harmonic transition-state theory on rev-vdW-DF2 gives RhCl(PF3)2* + Al* → Rh(PF3)2* + AlCl* on Rh(111) (remark: this method missed its lab check on barriers; a lower minimum than the products' lies just after the saddle) a log10 of the backward rate constant in s⁻¹ (300 °C, per site at unit coverages) of 6.8.
HISS + transition-state theory with a kT/h prefactor gives a Si dangling bond (backed by three Si, a centre of the Pb family) near the interface of Si4O5N2/Si(001) interface (0.9 Å into the Si from interface 1, total charge 0, reaction: Si• + HF → Si-F + H) (remark: one path at one site in one model; a route with other bond changes is lower; the released atom ends up bonded, not free; an end point may not be fully relaxed; more than one step, with one saddle converged; not checked against measurements) a log10 of the zero-point-corrected reverse rate per second (at 125 °C) of -4.5 and a log10 of the zero-point-corrected reverse rate per second (at 400 °C) of 2.9.
r2SCAN-D4//PBE0-D3(BJ) gives the gas-phase reaction Zr(OMe)3(OiPr) → ZrH(OMe)3 + Me2CO (remark: not checked against measurements) a reaction enthalpy at 298 K of 216.2 kJ/mol.
detailed balance with unit sticking on optB88-vdW//rev-vdW-DF2 gives Si(CH3)3(OH) adsorbed on Ru(0001) (remark: the same calculation in rev-vdW-DF2 missed its lab check on binding energies) a log10 of the desorption rate constant in s⁻¹ (200 °C) of 6.6, a log10 of the desorption rate constant in s⁻¹ (300 °C) of 8.3 and a log10 of the desorption rate constant in s⁻¹ (400 °C) of 9.4.